First-principles data

transition state of the gas-phase ligand exchange Pt(MeCp)(CH3)3 + SiH(CH3)3 → PtH(MeCp)(CH3)2 + Si(CH3)4, via the spin-singlet route; ωB97X-D3(BJ); Si-C distance (forming bond) 2.39 angstrom; Mayer bond order between the bond-forming Si and C atoms 0.43
third transition state in the aqueous cleavage of the Si-C bond of SiF3-CH2SiH3 (a cluster model of SiC or SiCO) by water (helped by ethylenediamine), 3 further explicit waters, etchant at 1 mol/L, associative path; at this point: Si-C breaks and H transfer; B3LYP-D4/C-PCM; Si–C(leaving group) distance 2.743 angstrom; imaginary frequency (absolute value) 238 1/cm
transition state for the gas-phase protolysis reaction SiCl(CH₃)₂(NH₂) + NH₃ → SiCl(CH₃)(NH₂)₂ + CH₄, via the spin-singlet route; ωB97X-D3(BJ); Si···C separation in the bond undergoing cleavage 2.30 angstrom; MBO of the breaking Si–C bond 0.59; H···N separation in the bond undergoing cleavage 1.22 angstrom; MBO of the breaking H–N bond 0.50; Si-N distance (forming bond) 1.85 angstrom; Mayer bond order between the bond-forming Si and N atoms 0.78
precursor complex in the gas-phase ligand metathesis of Al(CH₃)₂Cl with SiCl(CH₃)₃ giving Al(CH₃)Cl₂ and Si(CH₃)₄, multiplicity: singlet; ωB97X-D3(BJ); Si–C distance (bond formed in the reaction) 4.45 angstrom; Mayer bond order (MBO) of the Si–C bond created during the reaction 0.00
second intermediate in the aqueous cleavage of the Si-C bond of Si(OH)3-CH3 (a cluster model of a low-k organosilicate) by acid hydrolysis with H3O⁺, 1 further explicit water, etchant at 1 mol/L, dissociative path; at this point: with the bond broken and nothing in its place; B3LYP-D4/C-PCM; Si–C(leaving group) distance 3.043 angstrom
intermediate in the aqueous cleavage of the Si-C bond of Si(OH)3-CF3 (a cluster model of a low-k film, as made or after a plasma) by acid hydrolysis with H3O⁺, 3 further explicit waters, etchant at 1 mol/L, associative path; at this point: adduct; B3LYP-D4/C-PCM; Si–C(leaving group) distance 2.009 angstrom
first intermediate in the aqueous cleavage of the Si-C bond of Si(OH)3-CH3 (a cluster model of a low-k organosilicate) by acid hydrolysis with H3O⁺, 1 further explicit water, etchant at 1 mol/L, dissociative path; at this point: with the bond broken and nothing in its place; B3LYP-D4/C-PCM; Si–C(leaving group) distance 2.689 angstrom
the transition state of the gas-phase insertion SiH(CH3)3 + SiF2 → CH3SiH(CH3)SiF2CH3, singlet path; ωB97X-D3(BJ); Si···C separation in the bond undergoing cleavage 2.25 angstrom; MBO of the breaking Si–C bond 0.49; forming Si–Si bond length 2.35 angstrom; Mayer bond order of the forming Si-Si bond 0.79; Si-C distance (forming bond) 2.11 angstrom; Mayer bond order between the bond-forming Si and C atoms 0.67